DFT results

[DFT (r2SCAN)] P substituting for Co at the coincidence interface of B20 CoSi(001) with N-terminated TiN(111), most stable site, one solute atom per 1.15 nm², matched at 6:15 surface cells, rotated by 0°, TiN strained by 1.5% and -2.4% (remark: an idealized interface, with no sites tried inside the TiN; r2SCAN probably overstates its magnetism; may not be fully relaxed; the host has moments that may be an artifact; the interface was relaxed in a higher electronic state): r_min(P–N) measured from the solute = 1.66 Å, r_min(P–Co) measured from the solute = 2.18 Å, q_Bader of the P solute = 0.35 e, Voronoi atomic volume of segregated P = 11.4 Å^3